Computed values

- post-reaction complex for the gas-phase ligand metathesis Co(CH2CHCH2)(CO)3 + SiCl4 → CoCl(CO)3 + SiCl3CH2CHCH2, singlet state: ωB97M-V//ωB97X-D3(BJ) (ωB97X-V for some structures) (remark: not checked against measurements) 298 K enthalpy referenced to the isolated reactants -6.3 kJ mol⁻¹
- an intermediate of the gas-phase ligand exchange ScCp3 + AlCl3 → ScCp2Cl + AlCpCl2, singlet, with both the old and the new bonds: r2SCAN-D4//ωB97X-D3(BJ) (remark: not checked against measurements) 298 K enthalpy referenced to the isolated reactants -154.0 kJ mol⁻¹
- the product complex of the gas-phase ligand exchange WO2(C2H5)Cl + Zn(C2H5)2 → WO2(C2H5)2 + Zn(C2H5)Cl, singlet: r2SCAN-D4//ωB97X-D3(BJ) (remark: not checked against measurements) 298 K enthalpy referenced to the isolated reactants -107.3 kJ mol⁻¹
- reactant complex of the gas-phase oxidative addition NbCp(CO)3 + CH3CH2I → Nb(C2H5)CpI(CO)3, singlet state: ωB97M-V//ωB97X-D3(BJ) (remark: not checked against measurements) 298 K enthalpy referenced to the isolated reactants -96.7 kJ mol⁻¹